Calculations on the F-N pair (F<sub>O</sub>–N<sub>O</sub>) in ferroelectric orthorhombic HfO<sub>2</sub> (charge +1, spin 1/2, on the O site with 3 Hf at a mean 2.10 Å and the O site with 3 Hf at a mean 2.10 Å, about C1 symmetry, nucleus: Hf with 6 O at 2.03 to 2.28 Å and 1 N at 2.20 Å, 2.2 Å from the atom with the most spin) with PBEsol on HSE06 geometries (remark: the electron may be partly the host's own; the isotropic part lacks core polarization) yield an isotropic hyperfine coupling constant of ¹⁷⁷Hf of -17.0 MHz and an axial part (A∥ − A<sub>iso</sub>)/2 of the ¹⁷⁷Hf hyperfine tensor of -0.29 MHz.